{"formula": "Mg in place of Ga near the interface of amorphous SiO2 atop amorphous InGaZnO4 in model 2", "case": "3.9 Å into the amorphous InGaZnO4 from interface 1", "xc": "HSE06", "remark": "one site in one model; a metastable level; involves a charge at which the stack's own anions bond to each other; this method missed its lab check", "transition level above valence band of amorphous InGaZnO4 (+1/0) [eV]": 1.71}
{"formula": "zinc on the aluminum site near the interface of a-Al2O3 on a-InGaZnO4", "case": "0.4 Å into the amorphous Al2O3 from interface 2, at a site bonded to 4 O", "xc": "HISS", "remark": "one site in one model; a metastable level in HSE06; involves a charge at which the stack's own anions bond to each other; not converged with the cell's size; the same calculation in HSE06 missed its lab check", "transition level above valence band of amorphous InGaZnO4 (+1/0) [eV]": 1.86}